1. ScCoC2 (P4/nmm), (001) surface: DFT-r2SCAN (remark: on (001), nearest to C and Sc) energy barrier for NH3 dissociation from the molecularly adsorbed state (r²SCAN) 0.81 eV, r2SCAN TS energy for NH3 dissociation relative to the gas-phase molecule and clean surface -0.01 eV, DFT-r2SCAN energy of side-by-side NH3 dissociation products -0.27 eV
2. BInTi3(1 0 0) slab (Pm-3m, #221): DFT-r2SCAN (remark: on the Ti2B side of (100), next to Ti) energy barrier for NH3 dissociation from the molecularly adsorbed state (r²SCAN) 0.54 eV, r2SCAN TS energy for NH3 dissociation relative to the gas-phase molecule and clean surface -0.566 eV
3. stannite Cu2ZnSiTe4 (I-42m), (102) surface: DFT-r2SCAN (remark: on (102), N next to Si, H to Te) energy barrier for NH3 dissociation from the molecularly adsorbed state (r²SCAN) 1.08 eV, r2SCAN TS energy for NH3 dissociation relative to the gas-phase molecule and clean surface -0.367 eV, DFT-r2SCAN energy of side-by-side NH3 dissociation products -0.60 eV
4. C6Nb5Ta(1 3 1) slab (C2/m, #12): DFT-r2SCAN (remark: on (131), N next to Ta, H to C and Ta) energy barrier for NH3 dissociation from the molecularly adsorbed state (r²SCAN) 1.20 eV, kinetic barrier to dissociative adsorption of NH3 gas with the r2SCAN meta-GGA 0.29 eV, r2SCAN TS energy for NH3 dissociation relative to the gas-phase molecule and clean surface 0.287 eV